Q: What does LC-ωPBE-D3(BJ)/SMD//B3LYP-D4 give for aqueous cleavage of the Ge-O bond in Ge(GeH3)3-OGeH3 (cluster model of germanium's native oxide) by HF2⁻ (with 3 extra explicit water molecules and 1 M etchant, via an associative route) (remark: this method missed its lab check)?
A: The reactant-complex free energy at 25 °C, referenced to the free reactants is 24.6 kJ mol⁻¹, the Gibbs free energy of the intermediate (adduct) relative to the separated reactants at 25 °C is 38.8 kJ mol⁻¹, the Gibbs energy of the second transition state relative to the separated reactants (Ge-F forms, Ge-O breaks and H transfer, 25 °C) is 64.1 kJ/mol and the Gibbs free energy of the product complex relative to the separated reactants at 25 °C is 22.5 kJ mol⁻¹.

Task: estimate the ωB97M-V/SMD//B3LYP-D4 result for H3PO4-mediated aqueous cleavage of the Hf-O bond, doped/mixed HfO2 cluster model Hf(OH)3-OZr(OH)3 (3 extra explicit H2O, [etchant] = 1 M, incoming ligand coordinates to the metal first) (remark: this method missed its lab check; includes the metal's uptake of water; the metal may hold too few waters; forms with a further bridge, which can be much lower, were left out).
Answer: reactant-complex free energy at 25 °C, referenced to the free reactants -96.7 kJ mol⁻¹, Gibbs free energy of the first transition state (Hf-O bond formation) relative to the separated reactants at 25 °C -89.8 kJ mol⁻¹, Gibbs free energy of the first intermediate (bond intact, new non-water ligand on the metal) relative to the separated reactants at 25 °C -149.6 kJ mol⁻¹, ΔG of the second intermediate vs. separated reactants (bond intact, new ligand other than H2O on the metal, 25 °C) -108.6 kJ mol⁻¹, ΔG‡ for Hf-O bond cleavage via TS3 measured from the separated reactants at 25 °C -95.5 kJ mol⁻¹ and Gibbs free energy of the product complex relative to the separated reactants at 25 °C -125.6 kJ mol⁻¹

Q: What does PBE0-D3(BJ)/SMD//B3LYP-D4 give for the aqueous oxidation of the Si-Ge bond of SiH(GeH3)2-GeH3 (a cluster model of SiGe) by H2O2 with F⁻ (3 further explicit waters, etchant at 1 mol/L, its parts already together, multistep oxidation) (remark: this method missed its lab check)?
A: The reactant-complex free energy at 25 °C, referenced to the free reactants is 21.3 kJ mol⁻¹, the ΔG_TS1 vs. isolated reactants (Si–O bond making plus 2 H transfers, T = 25 °C) is 80.4 kJ mol⁻¹, the Gibbs free energy of the intermediate (adduct) relative to the separated reactants at 25 °C is 74.7 kJ mol⁻¹, the relative Gibbs energy of TS2 at 25 °C (forming Ge–O, breaking Si–Ge and O–O, transferring H, separated reactants = 0) is 98.4 kJ mol⁻¹ and the Gibbs free energy of the product complex relative to the separated reactants at 25 °C is -369.4 kJ mol⁻¹.

Task: estimate the DLPNO-CCSD(T)/CBS//B3LYP-D4 plus ωB97M-V/SMD solvation result for the silicon nitride wet-etch step in which H2O cleaves the Si-N bond of the model cluster Si(OH)3-NHSiH3 in aqueous solution (without additional explicit water molecules, etchant 1 mol L⁻¹, direct path (no adduct)) (remark: this method missed its lab check).
Answer: reactant-complex free energy at 25 °C, referenced to the free reactants 9.8 kJ mol⁻¹, ΔG‡ relative to separated reactants (Si-O forming, Si-N breaking, 25 °C) 131.4 kJ mol⁻¹ and Gibbs free energy of the product complex relative to the separated reactants at 25 °C -16.7 kJ mol⁻¹

Task: estimate the ωB97M-V/SMD//B3LYP-D4 result for the aqueous cleavage of the Si-O bond of Si(C(CH3)3)(OH)2-OSiH3 (a cluster model of a low-k film or a silane's monolayer) by water (3 further explicit waters, in pure water, associative path) (remark: this method missed its lab check).
Answer: reactant-complex free energy at 25 °C, referenced to the free reactants 10.5 kJ mol⁻¹, Gibbs free energy of the intermediate (adduct) relative to the separated reactants at 25 °C 119.3 kJ mol⁻¹ and Gibbs free energy of the product complex relative to the separated reactants at 25 °C 26.7 kJ mol⁻¹

Task: estimate the ωB97M-V/SMD//B3LYP-D4 result for HF2⁻-driven scission of the Si–P bond of SiF3–PH2, a cluster model of P-doped silicon, in aqueous solution (with 3 extra explicit water molecules and 1 M etchant, via an associative route) (remark: this method missed its lab check).
Answer: reactant-complex free energy at 25 °C, referenced to the free reactants 33.3 kJ mol⁻¹, relative Gibbs energy of intermediate 1 (adduct, 25 °C, separated reactants = 0) -15.9 kJ mol⁻¹, ΔG‡ of TS2 (Si–F bond making with H transfer, 25 °C) measured from the separated reactants 6.0 kJ mol⁻¹, free energy of intermediate 2 (an adduct) with respect to the isolated reactants at 25 °C -11.7 kJ mol⁻¹, free energy of the third transition state (2 hydrogen transfers) relative to the isolated reactants at 25 °C -4.2 kJ mol⁻¹ and ΔG(separated reactants → adduct IM3) at 25 °C -98.7 kJ mol⁻¹

Q: What does LC-ωPBE-D3(BJ)/SMD//B3LYP-D4 give for the aqueous cleavage of the Ge-H bond of GeH3-H by water (helped by H3PO4) (3 further explicit waters, etchant at 1 mol/L, direct path with no adduct) (remark: this method missed its lab check)?
A: The reactant-complex free energy at 25 °C, referenced to the free reactants is 31.3 kJ mol⁻¹, the Gibbs free energy of activation for Ge–O bond formation, Ge–H bond cleavage and 2 H transfers at 25 °C relative to the separated reactants is 162.8 kJ mol⁻¹ and the Gibbs free energy of the product complex relative to the separated reactants at 25 °C is 22.5 kJ mol⁻¹.

Task: estimate the LC-ωPBE-D3(BJ)/SMD//B3LYP-D4 result for wet cleavage of the Si-O bond of Si(C6H5)(OH)2-OSiH3 by water, no added acid or base (cluster model of a low-k film or silane monolayer) (associative mechanism, in pure water, 3 extra water molecules treated explicitly) (remark: this method missed its lab check).
Answer: reactant-complex free energy at 25 °C, referenced to the free reactants 7.4 kJ mol⁻¹, Gibbs free energy of the first transition state (Si-O bond formation) relative to the separated reactants at 25 °C 50.8 kJ mol⁻¹, relative Gibbs energy of intermediate 1 (adduct, 25 °C, separated reactants = 0) 48.0 kJ mol⁻¹, G(TS2) − G(separated reactants) for H transfer at 25 °C 82.3 kJ mol⁻¹, free energy of intermediate 2 (an adduct) with respect to the isolated reactants at 25 °C 83.7 kJ mol⁻¹ and Gibbs free energy of the product complex relative to the separated reactants at 25 °C 24.4 kJ mol⁻¹

Task: estimate the ωB97M-V/C-PCM//B3LYP-D4 result for aqueous-phase oxidation of the Si-Si bond of SiF3-SiF3 (Si cluster model) by HO2⁻ (explicit solvation by 3 extra waters, 1 molar etchant, oxidation in more than one elementary step) (remark: this method missed its lab check).
Answer: reactant-complex free energy at 25 °C, referenced to the free reactants 28.3 kJ mol⁻¹, Gibbs free energy of the first transition state (Si-O bond formation) relative to the separated reactants at 25 °C 24.7 kJ mol⁻¹, relative Gibbs energy of intermediate 1 (adduct, 25 °C, separated reactants = 0) -117.2 kJ mol⁻¹, ΔG_TS2 relative to the free reactants (Si-O bond forming, T = 25 °C) -104.8 kJ mol⁻¹, free energy of intermediate 2 (an adduct) with respect to the isolated reactants at 25 °C -109.2 kJ mol⁻¹ and Gibbs energy of the third transition state relative to the separated reactants (Si-O forms, Si-Si breaks, O-O breaks and 3 H transfers, 25 °C) -82.8 kJ/mol

Task: estimate the r2SCAN-D4/SMD//B3LYP-D4 result for the aqueous oxidation of the Si-H bond of SiH(SiH3)2-H (a cluster model of silicon) by H2O2 (no further explicit waters, etchant at 1 mol/L, one-step oxidation) (remark: this method missed its lab check).
Answer: reactant-complex free energy at 25 °C, referenced to the free reactants 24.6 kJ mol⁻¹, Gibbs energy of activation Δ‡G at 25 °C referenced to the separated reactants (Si–O and H–O bond making, Si–H and O–O bond breaking) 149.8 kJ mol⁻¹ and Gibbs free energy of the product complex relative to the separated reactants at 25 °C -393.1 kJ mol⁻¹

Task: estimate the DLPNO-CCSD(T)/CBS//B3LYP-D4 plus ωB97M-V/SMD solvation result for the aqueous cleavage of the B-O bond of [B(OH)F2-OSiH3]⁻ (a cluster model of borosilicate glass) by HF with H3O⁺ (3 further explicit waters, etchant at 1 mol/L, its parts already together, dissociative path) (remark: this method missed its lab check).
Answer: reactant-complex free energy at 25 °C, referenced to the free reactants -16.8 kJ mol⁻¹ and Gibbs free energy of the product complex relative to the separated reactants at 25 °C -33.6 kJ mol⁻¹

Q: What does ωB97M-V/C-PCM//B3LYP-D4 give for the aqueous oxidation of the Si-H bond of Si(OSiH3)2(SiH3)-H (a cluster model of silicon's native oxide) by H2O2 with NH3 (3 further explicit waters, etchant at 1 mol/L, its parts already together, multistep oxidation) (remark: this method missed its lab check)?
A: The reactant-complex free energy at 25 °C, referenced to the free reactants is 41.4 kJ mol⁻¹, the Gibbs free energy of the first transition state (Si-O bond formation and H transfer) relative to the separated reactants at 25 °C is 46.6 kJ mol⁻¹, the Gibbs free energy of the intermediate (adduct) relative to the separated reactants at 25 °C is 29.7 kJ mol⁻¹ and the Gibbs free energy of the product complex relative to the separated reactants at 25 °C is -429.7 kJ mol⁻¹.

Q: What does r2SCAN-D4/SMD//B3LYP-D4 give for OH⁻-induced splitting of AlF2(H2O)-OAl(OH)2(H2O) (Al2O3 model cluster) at its Al–O bond under aqueous conditions (1 M etchant, +3 explicit H2O, hydrolytic cleavage) (remark: this method missed its lab check; includes the metal's uptake of water; the metal may hold too few waters; forms with a further bridge, which can be much lower, were left out)?
A: The reactant-complex free energy at 25 °C, referenced to the free reactants is -66.4 kJ mol⁻¹.

Q: What does PBE0-D3(BJ)/SMD//B3LYP-D4 give for the aqueous cleavage of the Si-N bond of Si(OH)2F-NHSiH3 (a cluster model of silicon nitride) by F⁻ with NH4⁺ (3 further explicit waters, etchant at 1 mol/L, its parts already together, associative path) (remark: this method missed its lab check)?
A: The reactant-complex free energy at 25 °C, referenced to the free reactants is 5.2 kJ mol⁻¹, the Gibbs free energy of the first transition state (Si-F bond formation) relative to the separated reactants at 25 °C is 27.9 kJ mol⁻¹, the relative Gibbs energy of intermediate 1 (adduct, 25 °C, separated reactants = 0) is 3.8 kJ mol⁻¹, the G(TS2) − G(separated reactants) for H transfer at 25 °C is 24.8 kJ mol⁻¹, the free energy of intermediate 2 (an adduct) with respect to the isolated reactants at 25 °C is 14.7 kJ mol⁻¹ and the ΔG(TS3, Si–N cleavage + H transfer) vs. separated reactants at 25 °C is 15.1 kJ mol⁻¹.

Q: What does r2SCAN-D4/SMD//B3LYP-D4 give for water attack on the Si-O bond of Si(OH)3-OH, assisted by H3PO4, in aqueous solution (with 3 extra explicit water molecules and 1 M etchant, via an associative route) (remark: this method missed its lab check)?
A: The reactant-complex free energy at 25 °C, referenced to the free reactants is 4.5 kJ mol⁻¹.

Q: What does PBE0-D3(BJ)/SMD//B3LYP-D4 give for the wet-etch step in which aqueous HF2⁻ and NH4⁺ together break the Zr-O bond of the ZrO2 model Zr(OH)3-OZr(OH)3 (with 3 extra waters treated explicitly, 1 mol L⁻¹ preassembled etchant, metal first coordinates the incoming group) (remark: this method missed its lab check; includes the metal's uptake of water; the metal may hold too few waters; forms with a further bridge, which can be much lower, were left out)?
A: The reactant-complex free energy at 25 °C, referenced to the free reactants is -51.0 kJ mol⁻¹, the Gibbs free energy of the first transition state (Zr-F bond formation) relative to the separated reactants at 25 °C is -37.4 kJ mol⁻¹, the Gibbs free energy of the first intermediate (bond intact, new non-water ligand on the metal) relative to the separated reactants at 25 °C is -93.5 kJ mol⁻¹, the Gibbs energy of the second transition state relative to the separated reactants, Zr–F forms and Zr–O breaks, 25 °C is -55.6 kJ mol⁻¹, the ΔG of the second intermediate vs. separated reactants (bond intact, new ligand other than H2O on the metal, 25 °C) is -121.7 kJ mol⁻¹ and the free energy of the third transition state (2 hydrogen transfers) relative to the isolated reactants at 25 °C is -93.8 kJ mol⁻¹.